Calculated properties

When the band of the Si-O stretch of O bonded to Hf and Si (mixed with the Hf-O stretch of O bonded to Hf and Si; one mode per cell) at the reacting site after the step O-H* + Hf(NEtMe)4 → O-Hf(NEtMe)3* + HNEtMe on Si(100)-(2×1), with one OH and one H on each dimer, and every OH on the same side of the row (1.2 nm² cell) is calculated with GGA-PBEsol (remark: not checked against measurements; the product may have lower forms), the integrated IR absorption intensity per cell, polarised along the surface normal is 190 km/mol.
We ran rev-vdW-DF2 on the band of the Mo-N stretch of N bonded to two C and Mo (mixed with the rock of CH3 bonded to C; skeletal bend at Mo bonded to three N and O; one mode per cell) at the reacting site after the step O-H* + Mo(NtBu)2(NMe2)2 → O-Mo(NtBu)2(NMe2)* + HNMe2 on (101)-oriented alpha-cristobalite SiO2 with 4.9 Q3 Si-OH surface sites per nm² (1.6 nm² cell) (remark: not checked against measurements; the product may have lower forms) and found that its integrated IR absorption intensity per cell, polarised along the surface normal is 0.0 km/mol.